compound	method	remark	result
the reaction CHCCHCCO* → CHCCHC* + CO* on Rh(100)	rev-vdW-DF2	this method missed its lab check	activation barrier from the adsorbed reactant 0.52 eV; energy of the transition state relative to the gas-phase reactant -5.35 eV
scission of surface-bound Ir(CH2CH)(C2H4) into surface-bound Ir(C2H4) and CH2CH on Ir(100)	rev-vdW-DF2	this method missed its lab check	activation barrier from the adsorbed reactant 0.28 eV